Calculated properties

* Bi₄AuMg₁₀ (I4/m): r²SCAN+rVV10 spectral reflectance R(λ) at 450 nm 43 %, spectral reflectance R(λ) at 550 nm 51 %, spectral reflectance R(λ) at 633 nm 48 %, spectral reflectance R(λ) at 650 nm 48 %
* MgSi2 (R-3m): r2SCAN Re(ε) at 633 nm 12, imaginary permittivity ε″ at 633 nm 6.6
* Ca4Zr3TaN8 (R-3m): r2SCAN 4d orbital population per Zr atom (occupied states) 2.1, centre of gravity of the occupied Zr 4d states with respect to the Fermi energy -4.35 eV, 5d orbital population per Ta atom (occupied states) 2.8, centre of gravity of the occupied Ta 5d states with respect to the Fermi energy -4.82 eV, 2p orbital population per N atom (occupied states) 4.4, centre of gravity of the occupied N 2p states with respect to the Fermi energy -3.90 eV
* Tl₄TeS (C2/c): r²SCAN+rVV10 formation energy -0.3 eV/atom
* Zr₃Hf₇ (Immm): r2SCAN average volume per atom 22 Å3/atom
* Pd₇Ca₃As₄ (C2/m): r2SCAN nearest-neighbour bond length d(Pd–As) 2.50 Å, nearest-neighbour bond length d(Ca–As) 3.01 Å, nearest-neighbour bond length d(Ca–Pd) 3.02 Å
* TiMn2GaC2 (P63/mmc): r2SCAN average net Bader charge per Ti atom 1.70 e, average net Bader charge per Mn atom 0.87 e, average net Bader charge per Ga atom -0.30 e, average net Bader charge per C atom -1.57 e
* Ir₃Sr₂Sb₄ (Fmmm): r2SCAN average volume per atom 24 Å3/atom